With rev-vdW-DF2, we obtain for the reaction cyclo[CH(O)CH2CH2CHCHCH]* + O* → cyclo[CCHCH(O)CH2CH2CH]* + OH* on Ru(0001) (remark: this method missed its lab check) an Ea relative to separately adsorbed reactants of 1.66 eV.

Calculations on the reaction Ir(MeCp)(cod)* + H* → Ir(cod)* + MeCpH* on Ir(111) (MeCpH: 1-methylcyclopentadiene, cod: 1,5-cyclooctadiene) with RPBE//rev-vdW-DF2 (remark: the saddle is only one stage's, and another may be higher; DFT didn't follow the whole path) yield an Ea relative to separately adsorbed reactants of 0.90 eV.

Calculations on the reaction cyclo[C(CH2CH2)CHCHCHCH]* + O* → cyclo[C(CHCH2)CHCHCHCH]* + OH* on Mo(110) with RPBE//rev-vdW-DF2 yield an Ea relative to separately adsorbed reactants of 1.27 eV.

Calculations on the reaction Rh(acac)* + O* → Rh* + CH3C(O)2CHC(CH3)O* on Rh(211) (acac: acetylacetonate) with r2SCAN+rVV10//rev-vdW-DF2 (remark: the same calculation in rev-vdW-DF2 missed its lab check; the slab's lower magnetic state isn't used) yield an Ea relative to separately adsorbed reactants of 1.59 eV.

With RPBE//rev-vdW-DF2, we obtain for the reaction TiCl4* + Al* → TiCl3* + AlCl* on Al-terminated γ-TiAl(110) (remark: the saddle is only one stage's, and another may be higher; DFT didn't follow the whole path) an Ea relative to separately adsorbed reactants of 0.29 eV.

With RPBE//rev-vdW-DF2, we obtain for the conversion of Mo(NH)Cl2* and H* to Mo(NH)Cl* and HCl* on the mixed Mo–N termination of β-Mo2N(001) (remark: the saddle is only one stage's, and another may be higher; DFT didn't follow the whole path) an Ea relative to separately adsorbed reactants of 2.40 eV.

With optB88-vdW//rev-vdW-DF2, we obtain for the elementary step *Al(CH3)2 + *WOF4 → *Al(CH3)2F + *WOF3 on the W(110) surface (remark: the same calculation in rev-vdW-DF2 missed its lab check; only an estimate, as no saddle converged; the top lies below the separated reactants or products) an Ea relative to separately adsorbed reactants of -0.04 eV.

With optB88-vdW//rev-vdW-DF2, we obtain for the reaction NH* + O* → OH* + N* on Sc/Si-terminated ScSi(010) (axes c < a < b) (remark: the same calculation in rev-vdW-DF2 missed its lab check; the program warned about an electronic state; a lower minimum lies just before the saddle) an Ea relative to separately adsorbed reactants of 0.22 eV.

With optB88-vdW//rev-vdW-DF2, we obtain for the reaction Co(Me-amd)* + H* → Co* + HMe-amd* on Si-terminated CoSi2(111) (HMe-amd: N,N'-dimethylacetamidine, Me-amd: N,N'-dimethylacetamidinate) (remark: the same calculation in rev-vdW-DF2 missed its lab check; only an estimate, as no saddle converged) an Ea relative to separately adsorbed reactants of 1.04 eV.

Calculations on the Langmuir–Hinshelwood step MoH* + H* → Mo* + H2* on Si-terminated Mo3Si(110) with r2SCAN+rVV10//rev-vdW-DF2 (remark: the same calculation in rev-vdW-DF2 missed its lab check; the saddle is only one stage's, and another may be higher; DFT didn't follow the whole path) yield an Ea relative to separately adsorbed reactants of 1.01 eV.

With rev-vdW-DF2, we obtain for the reaction between the adsorbates Ti(N(CH3)2)2Cl2 and AlH3 that leaves Ti(N(CH3)2)2Cl and AlH3Cl bound to the aluminum-terminated (110) face of Al3Ti (remark: this method missed its lab check) an Ea relative to separately adsorbed reactants of 0.71 eV.

Calculations on the reaction TiF* + H* → Ti* + HF* on Si-terminated C49-TiSi2(021) (axes a < c < b) with rev-vdW-DF2 (remark: this method missed its lab check; only an estimate, as no saddle converged) yield an Ea relative to separately adsorbed reactants of 2.85 eV.